When one Zr atom on unsupported monolayer hexagonal BN containing a Stone-Wales defect (at its most stable site) is calculated with r2SCAN+rVV10 (remark: the atom heals the defect), the height above the mid-plane of the sheet is -2.16 Å, the electrons lost by Zr according to Bader charge analysis is 0.41 e, the Hirshfeld magnetic moment of Zr is 3.11 Bohr magnetons, the total magnetisation is 4 Bohr magnetons, the shortest Zr–N interatomic distance is 2.58 Å and the shortest Zr–B interatomic distance is 2.60 Å. When one Ar atom on free-standing monolayer h-BN with a 16-atom hole (four rings, fused as in pyrene) whose 10 rim atoms each carry one H (the relaxed defect's two sides differ, and one is called the upper, in its physisorption well on the way in from above) is calculated with r2SCAN+rVV10, the height above the sheet's mid-plane is -0.63 Å, the in-plane radial distance r from the defect center is 0.71 Å, the atoms-in-molecules (Bader) charge of the argon atom is 0.00 e, the nearest-neighbor distance from guest Ar to sheet H is 2.98 Å, the max. atomic displacement (sheet) is 0.04 Å and the total magnetization is 0.00 Bohr magnetons. We ran rev-vdW-DF2 on one Zr atom on free-standing monolayer 1H-TaS2 with O in place of one S of the upper face (at the transition state for passing through) and found that its height above the mid-plane of the sheet is 1.89 Å, its electrons lost by Zr according to Bader charge analysis is 2.01 e, its Hirshfeld magnetic moment of Zr is 0.00 Bohr magnetons, its total magnetisation is 0.0 Bohr magnetons, its shortest Zr–O interatomic distance is 1.96 Å and its shortest Zr–S interatomic distance is 2.49 Å. When single Zn atom on freestanding 1H-MoTe₂ monolayer with one Te vacancy in the top Te layer (at its adsorption site for approach from above) is calculated with r2SCAN+rVV10 (remark: this method missed its lab check), the height above the mid-plane of the sheet is 1.54 Å.